We ran PET-MAD-S 1.6 (machine-learned potential) on Cu5Sb (space group C2/m) and found that its atomic volume is 13.4 Å³/atom.
When Al₄Si (space group I4/m, tetragonal) is calculated with DFT (LDA), the density of states within about 0.2 eV of the Fermi energy is 0.384 states/eV per atom.